Calculated properties

HSE06@PBE predicts that an ultrathin sheet of Sn3S2Se4 (R3, No. 146) (2 layers) (remark: doubtful) has a valence band maximum below the vacuum level of 6.70 eV. TPSS predicts that SrMg2Bi2 (11-20) (P-3m1, No. 164) (9.6 Å film) has a valence band maximum below the vacuum level of 4.00 eV. DFT-PBEsol gives TiBrCl (100) (P4/nmm, No. 129) (6.9 Å film) a valence band maximum below the vacuum level of 4.23 eV. HSE06@PBE gives an ultrathin sheet of SnGeBi4Te8 (C2/m, No. 12) (2 layers) a valence band maximum below the vacuum level of 5.07 eV.